Formula	System	Method	Remark	Forward activation barrier from the adsorbed reactant [eV]
dissociation of adsorbed CH$_3$CH$_2$OH into adsorbed CH$_3$CH$_2$O and H on Ru(0001) with 1.9 preadsorbed Cp ligands per nm²	1.59 nm² of surface per periodic cell	RPBE//rev-vdW-DF2	the reactant is unbound in this method, so this means little	0.57
SiH$_2$N(CH$_3$)$_2$* → SiHN(CH$_3$)$_2$* + H* on Mo(110)	-	rev-vdW-DF2	this method missed its lab check	0.19